Calculated properties

Q: What does PET-MAD-S 1.6 (machine-learned potential) give for Cd5HgS3Te3 [Cm]?
A: The bulk modulus K is 46 GPa.

Q: What does r²SCAN give for CaMnAsH [P4/nmm] (at 5 GPa)?
A: The magnetization M is 0.51 Bohr magnetons per atom.

Q: What does r²SCAN give for Ti4TaAl5 [P4/mmm] (-1.6% biaxial strain in the (001) plane)?
A: The lattice constant a is 2.767 Å, the cell parameter along the c axis is 20.74 Å, the density is 5.304 g/cm³, the mean distance to the closest neighbouring atom is 2.767 Å, the shortest Ta–neighbor distance in the first coordination shell is 2.767 Å and the first-shell Ta bond distance (max.) is 2.884 Å.

Q: What does N12 give for wurtzite-derived Mg$_2$N$_3$P (+1.5% strain along the [001] axis, no transverse cell relaxation)?
A: The photon energy at which the absorption coefficient reaches 10 μm⁻¹ is 5.175 eV, the reflectance at 589 nm is 12.78 %, the real refractive index (589 nm) is 2.113, the 589 nm extinction coefficient is 0.000, the real refractive index (193 nm) is 2.632 and the 193 nm extinction coefficient is 0.992.

Q: What does MACE-MPA-0 (machine-learned potential) give for Co2Ni [Pnma]?
A: The ΔE$_f$ is 0.00 eV/atom.

Task: estimate the r²SCAN result for NbO$_5$Ta [Immm].
Answer: ΔE$_f$ -3.01 eV/atom

Task: estimate the r2SCAN+D3(BJ) result for Ca$_4$CuPdZn$_2$ [P-6m2].
Answer: single-crystal elastic constant C33 37.55 GPa, single-crystal elastic constant C44 10.64 GPa and VRH Poisson's ratio 0.326

Q: What does PBEsol give for In$_5$La$_4$Se$_{13}$ [Pbam] (in the unit cell of La$_4$In$_5$S$_{13}$)?
A: The bulk modulus K is 104 GPa.

Q: What does r²SCAN give for BaEuCu2Se2F2 [P4mm] (+2% biaxial strain in the (001) plane)?
A: The largest on-site spin moment is 6.568 μB.

Task: estimate the r²SCAN result for Ga2Al3BAs6 [Cm] (+2.4% biaxial strain in the (010) plane, other dimensions held).
Answer: mean distance to the closest neighbouring atom 2.367 Å, shortest As–neighbor distance in the first coordination shell 2.162 Å and first-shell As bond distance (max.) 2.605 Å

Q: What does PBEsol+DMFT give for CrCo2CuN [P4/mmm]?
A: The largest screened d-shell local moment in the paramagnetic phase is 1.872 μB, the maximum equal-time d-shell moment is 2.664 μB and the QP mass enhancement is 2.853.

Q: What does PBEsol give for Zr4Cr3C2N5 [R3m]?
A: The mean atomic volume is 10.5 Å^3/atom.

Q: What does EAM (force field) give for Co2Cu5Al [R-3m] (+1.5% uniaxial strain along [0001])?
A: The mean atomic volume is 12.3 Å^3/atom.

Task: estimate the SCAN+rVV10 result for Au$_5$La [P6/mmm] (in the unit cell of PuAu$_5$).
Answer: density of states within about 0.2 eV of the Fermi energy 0.446 states/eV per atom

Task: estimate the HSE06 result for AgCuHgSnTe$_4$ [I-4].
Answer: calculated E$_{gap}$ 0.26 eV

Task: estimate the AM05 result for Ga$_4$MnRu$_3$ [P4/mmm] (in the unit cell of MnFe$_3$Ga$_4$).
Answer: magnetization M 0.27 Bohr magnetons per atom